Simulation summary

[RPBE] Ru at the coincidence interface of Rh(111) with N-terminated TiN(111), one solute atom per 1.00 nm², matched at 16:13 surface cells, rotated by 13.9°, TiN strained by -0.4% and -0.4% (remark: the same calculation in r2SCAN missed its lab check; an idealized interface, with no sites tried inside the TiN): Rice-Wang strengthening energy per solute atom (positive = strengthening, negative = embrittling), solute remaining on the TiN surface = 0.94 eV